Crystal & Space group & Case & Method & Remark & Result \\
\hline
bare Ru(0001) & - & tricarbonyl(trimethylenemethane)ruthenium adsorbed on a full inhibitor layer of (dimethylamino)trimethylsilane (bound by SiMe3(NMe2) → SiC5H14N* + ½ H2; 1.9 per nm²), 1.57 nm² cell & optB88-vdW//r2SCAN+rVV10 & not checked against measurements; it binds more strongly between the inhibitors & molecular adsorption energy (negative if bound) -0.40 eV \\
OH-terminated α-cristobalite SiO2(101), 4.9 single SiOH/nm² & - & reaction O-AlMe2* + NH3 → O-AlMe(NH2)* + CH4 (co-reactant's ligand exchange; following O-H* + AlMe3 → O-AlMe2* + CH4; the grafted Al is bonded to one O and one OH of the surface), lateral cell area of 1.63 nm² & r2SCAN+rVV10 & not checked against measurements & adsorption energy before reaction (negative if bound) -0.99 eV; reaction energy (from the separated reactants to the separated products, at the best site found) -1.23 eV; reaction energy (from the separated reactants to the adsorbed products, before desorption) -0.60 eV \\
amorphous SiOCN with 11 at.% H (Si40O40N18C10H14 model) & - & reaction Si-N + NH3 → Si-NH2 + H-N of one molecule with one Si-N bond, for one 1.73 Å bond taken as typical, with N (3-fold coordinated by Si, at 116° and 118° to the bond) displaced from the attacked Si (coordinated to 2 O, 1 N and 1 C) & PBE0-D3(BJ) on r2SCAN+rVV10 geometries & the glass is a bond-switching model; the attacked bond doesn't fully break; a higher saddle may lie on the way & calculated gap of the cell at Γ (at the transition state) 6.28 eV \\
a-InGaZnO4 (cooling rate 3 K/ps) & - & In atom (bonded to 6 O at 2.05 to 2.25 Å), pristine structure from quench run 4 & LAK on r2SCAN geometries & such values missed their lab check, which had only other elements; a learned potential made the glass & quadrupole coupling C_Q of ¹¹⁵In 167 MHz \\
amorphous HfO2 with 6.7 OH/nm² & - & reaction OH* + triazole → C2H2N3* + H2O (triazole = 1,2,4-triazole), slab cell with a surface area of 1.19 nm² & rev-vdW-DF2//r2SCAN+rVV10 & r2SCAN+rVV10 missed its lab check on barriers; a lower path may exist; one patch of a glass that a learned potential made & activation barrier (from the adsorbed state) 0.65 eV; transition-state energy (relative to the separated reactants) -0.66 eV \\
cubic Si & Fd-3m & (111) cleavage with Mg replacing Si atoms at the fracture plane, 1.95 Mg atoms/nm² (1 per 4 primitive in-plane cells), charge-neutral supercell, cleavage plane between atomic layers 2.36 Å apart, Mg in the crystal prior to cleavage & r2SCAN & on a k-mesh that may miss the band edges & calculated band gap (with any defect levels) 0.00 eV \\
hydrolytic cleavage of the Si-C bond in aqueous Si(CH3)3-CH3 (a cluster representing a low-k OSG dielectric) & - & 3 further explicit waters, in pure water, dissociative path & ωB97M-V/C-PCM//B3LYP-D4 & this method missed its lab check & Gibbs energy of the reactant complex relative to the separated reactants (25 °C) 30.2 kJ/mol; Gibbs energy of the first transition state relative to the separated reactants (Si-C breaks and H transfer, 25 °C) 231.4 kJ/mol; Gibbs energy of the intermediate relative to the separated reactants (with the bond broken and nothing in its place, 25 °C) 231.4 kJ/mol; Gibbs energy of the product complex relative to the separated reactants (25 °C) -72.3 kJ/mol \\
zinc blende AlN co-doped with 4.17% Mg and 2.08% V on the cation sites & - & fully relaxed Al45Mg2VN48 supercell, one special quasi-random structure & r2SCAN & the same calculation in HSE06 missed its lab check & calculated band gap (counting any defect levels) 1.12 eV \\
aqueous [MoF(OH)4(H2O)]⁻ ion & - & distorted octahedral, triplet & ωB97M-V/SMD//B3LYP-D4 with no outer waters & - & intrinsic atomic orbital charge on Mo 1.71 e; intrinsic atomic orbital charge on the F ligand -0.72 e; intrinsic atomic orbital charge on the water ligand 0.13 e; mean intrinsic atomic orbital charge per hydroxide ligand -0.53 e; intrinsic atomic orbital charge on the most positive H 0.428 e; spin population on Mo 1.86 \\
Heusler CuAuZn2 & Fm-3m & r2SCAN-optimized geometry & r2SCAN + Boltzmann transport with a constant mean free path & this method missed its lab check; the lattice has imaginary phonons at 295 K in one or more functionals & apparent carrier density from the size of the mean Hall coefficient at 295 K 12.5 ×10²² cm⁻³; Hall mobility at 295 K per nm of mean free path 0.619 cm²/(V s) \\
clean copper (111) surface & - & reaction HfCpCl3 → Hf(C5H5)Cl2* + Cl* (HfCpCl3 = trichloro(cyclopentadienyl)hafnium) at a full inhibitor layer of acetylacetone (enol) (bound by Hacac → C5H7O2* + ½ H2; 2.7 per nm²), slab cell with a surface area of 1.48 nm² & r2SCAN+rVV10 & not checked against measurements; the inhibitors move aside, over an unknown barrier & reaction energy (from the separated reactants to the adsorbed products) -0.51 eV \\
α-Al2O3 & R-3c & interstitial C atom, charge +3, spin 1/2, about C1 symmetry, nucleus: O with 1 C at 1.36 Å and 3 Al at 1.91 to 2.17 Å, 1.36 Å from the atom with the most spin & HSE06 & a lower, rearranged state exists & net p spin on the atom (in its PAW sphere) 0.054 electrons \\
wurtzite GaN with Li on 2.08% of the cation sites and Zr on 4.17% of the cation sites & - & stress-free, one quasi-random Ga45Zr2LiN48 cell, lowest unconstrained path found for polarization reversal in 48 formula units & PBEsol & not checked against measurements & switching barrier 103.3 meV per formula unit \\
zirconium–tantalum neutral-atom pair in isolation & - & lowest-energy electronic solution found, head-on encounter, energy as E_CM & scalar-relativistic MP2 & not checked against measurements; lacks spin-orbit coupling, which matters here & distance of closest approach (at 100 eV) 1.153 Å \\
I-substituted IrSi(011) (Si-terminated, one Si → I, site depth 1.5 Å) & - & cell edges b₀ < a₀ < c₀ & BEEF-vdW on rescaled rev-vdW-DF2 geometries & the same calculation in rev-vdW-DF2 missed its lab check on pure metals; a whole plane shifted sideways, so it may depend on the slab's size; metastable, as the impurity lies over 1 eV lower away from the site & substitution energy (I taken from gaseous HI minus ½ H2, Si returned to solid Si) 3.72 eV \\
gas-phase dissociative electron attachment e⁻ + Hf(NMe2)3(OH) → Hf(NMe2)3⁻ + OH & - & - & r2SCAN-D4//ωB97X-D3(BJ) & not checked against measurements & thermochemical threshold energy at 0 K 5.55 eV \\